Simulation summary

When KNaMnH6 [F-43m, no. 216] is calculated with RPA@r²SCAN (remark: doubtful: it includes the strain energy of another functional's geometry), the energy of formation is -0.1 eV/atom. We ran r²SCAN-L on MoGa [R-3m] and found that its energy of formation is 0.1 eV/atom. We ran optB88-vdW on Sb2O3 [Cmcm, no. 63] (remark: doubtful: it relaxed to a cell whose proportions differ from the given one's by over 8%) and found that its energy of formation is -1.1 eV/atom. As measured, Sb2O3 (phase not stated) has a formation enthalpy of -165.4 kcal/mol (291 K). When Y3NiZn2Al3 [P-62m, no. 189] is calculated with HSE06 (remark: doubtful: it includes the strain energy of another functional's geometry), the energy of formation is -0.6 eV/atom. When LaCoC2 [P41, no. 76] is calculated with r2SCAN, the energy of formation is -0.4 eV/atom. We ran r2SCAN on WPd5Te [P4/mmm, no. 123] and found that its energy of formation is 0.0 eV/atom. We ran MACE-MPA-0+D3(BJ) (machine-learned potential) on BaLa2Nb2O9 [I4/mmm, no. 139] and found that its energy of formation is -3.2 eV/atom. When PdIn2 [I4/mcm, no. 140] is calculated with SCAN+rVV10, the energy of formation is -0.4 eV/atom. When Cu2ZnSi2 [C2/m, no. 12] is calculated with HSE06, the energy of formation is 0.1 eV/atom. When As2Ge3S3Te3 [R3m, no. 160] is calculated with r²SCAN+SOC (remark: doubtful: it includes the strain energy of another functional's geometry), the energy of formation is 0.0 eV/atom. When WNi7 [Fm-3m, no. 225] is calculated with SevenNet-0 (machine-learned potential), the energy of formation is -0.1 eV/atom. When TaAg2Al5 [I4/mmm, no. 139] is calculated with MS-PBEl, the energy of formation is -0.2 eV/atom. We ran HSE06 on La5Y3Sb8 [R-3m, no. 166] and found that its energy of formation is -1.5 eV/atom. When PdAuAg2Ga6 [P2, no. 3] is calculated with SCAN (remark: doubtful: it includes the strain energy of another functional's geometry), the energy of formation is -0.1 eV/atom. When NaLiNb2Te4 [P-3m1, no. 164] is calculated with mBEEF, the energy of formation is -0.7 eV/atom. When Ga2IBr [C2/m, no. 12] is calculated with rev-vdW-DF2, the energy of formation is -0.6 eV/atom.